* tetragonal Co1 Fe2 Pt1 (I-4m2, tetragonal), neutral missing iron atom (V_{Fe}) (site 2 of 2), calculated in a cell of 36 atoms: r2SCAN+rVV10 density of states within about 0.4 eV of the Fermi level 0.704 states/eV per atom, spin polarisation near the Fermi level -62.38 %, net spin moment of the cell 71.87 μB, largest spin moment on one atom 3.170 μB
* tetragonal Hf5 Te4 (I4/m, tetragonal), chlorine-for-tellurium substitution (Cl_{Te}), 1 of 12 replaced: optPBE-vdW density of states within about 0.4 eV of the Fermi level 0.571 states/eV per atom
* hexagonal Au2 Ga2 Zn1 (P63/mmc, hexagonal), cadmium-for-gold substitution (Cd_{Au}), 1 of 12 replaced: r2SCAN+SOC density of states within about 0.4 eV of the Fermi level 0.328 states/eV per atom
* tetragonal Hf1 N2 W3 (P4mm, tetragonal), oxygen-for-nitrogen substitution (O_{N}) (next to 4 Hf and 2 W), 1 of 8 replaced: vdW-DF density of states within about 0.4 eV of the Fermi level 0.331 states/eV per atom
* trigonal Ca3 La1 Zn8 (P3, trigonal): r2SCAN density of states within about 0.4 eV of the Fermi level 0.458 states/eV per atom
* trigonal Co3 Cu1 (P3m1, trigonal), zinc-for-copper substitution (Zn_{Cu}) (site 3 of 3), doped with 11.1% zinc: PBEsol density of states within about 0.4 eV of the Fermi level 0.912 states/eV per atom, spin polarisation near the Fermi level -55.29 %, net spin moment of the cell 42.65 μB, largest spin moment on one atom 1.620 μB
* trigonal Al6 Ge2 Pd1 (P31m, trigonal), neutral germanium-on-aluminum antisite (Ge_{Al}) (11-fold site), calculated in a cell of 27 atoms: HSE03 density of states within about 0.4 eV of the Fermi level 0.280 states/eV per atom
* triclinic Ge1 Si3 Sn4 (P1, triclinic): SCAN density of states within about 0.4 eV of the Fermi level 0.071 states/eV per atom
* tetragonal Ag1 Cu2 Ni1 (P4/mmm, tetragonal), neutral nickel-on-copper antisite (Ni_{Cu}), calculated in a cell of 32 atoms: r2SCAN density of states within about 0.4 eV of the Fermi level 0.725 states/eV per atom
* rhombohedral Co1 Ga4 La1 Rh2 (R-3m, rhombohedral), neutral gallium-on-lanthanum antisite (Ga_{La}), calculated in a cell of 32 atoms: PBEsol density of states within about 0.4 eV of the Fermi level 0.540 states/eV per atom
* D022 NbAl3 (I4/mmm), As substituting for Nb, 1 in 9: SCAN+rVV10 density of states within about 0.4 eV of the Fermi level 0.205 states/eV per atom
* tetragonal Ga7 Pd1 Y2 (P4mm, tetragonal): HSEsol density of states within about 0.4 eV of the Fermi level 0.237 states/eV per atom
* tetragonal Au4 Ga3 La2 Sb1 (P-4m2, tetragonal), neutral gallium self-interstitial (Ga_{i}), calculated in a cell of 30 atoms: BEEF-vdW density of states within about 0.4 eV of the Fermi level 0.479 states/eV per atom
* rhombohedral C7 Nb2 Ta4 V1 (R3m, rhombohedral), silicon-for-carbon substitution (Si_{C}) (site 6 of 7), doped with 4.76% silicon: HSE06 density of states within about 0.4 eV of the Fermi level 0.290 states/eV per atom
* In2Al2NAs3 (Pmm2): TM density of states within about 0.4 eV of the Fermi level 0.062 states/eV per atom
* trigonal Ca3 Sr1 Zn8 (P3m1, trigonal), neutral missing zinc atom (V_{Zn}) (site 1 of 4), calculated in a cell of 36 atoms: LDA density of states within about 0.4 eV of the Fermi level 0.505 states/eV per atom
* tetragonal Hf1 Ni4 Si2 (P42/mnm, tetragonal), tin-for-silicon substitution (Sn_{Si}), 1 of 8 replaced: PBEsol density of states within about 0.4 eV of the Fermi level 0.739 states/eV per atom
* Ca3Ni4Si4 (I-43m), neutral Ca vacancy, 33-atom cell: optB86b-vdW density of states within about 0.4 eV of the Fermi level 0.542 states/eV per atom
* rhombohedral As3 Te4 Y8 Zn1 (R-3m, rhombohedral), silicon-for-arsenic substitution (Si_{As}), 1 of 6 replaced: BEEF-vdW density of states within about 0.4 eV of the Fermi level 0.458 states/eV per atom
* A15 Ta3Sn, arsenic-for-tin substitution (As_{Sn}), 1 of 8 replaced: LDA density of states within about 0.4 eV of the Fermi level 0.944 states/eV per atom
* hexagonal scandium antimonide (ScSb) (P63/mmc, hexagonal), neutral antimony self-interstitial (Sb_{i}), calculated in a cell of 32 atoms: r2SCAN density of states within about 0.4 eV of the Fermi level 0.275 states/eV per atom
* tetragonal Pt6 W1 Zn1 (P4/mmm, tetragonal): r2SCAN density of states within about 0.4 eV of the Fermi level 0.532 states/eV per atom
* tetragonal Ag3 Ca4 Mg1 (P4/mmm, tetragonal): HSE06 density of states within about 0.4 eV of the Fermi level 0.632 states/eV per atom
* ZrNi2Si2 (I4/mmm), Al substituting for Ni, 1 in 10: r2SCAN density of states within about 0.4 eV of the Fermi level 0.453 states/eV per atom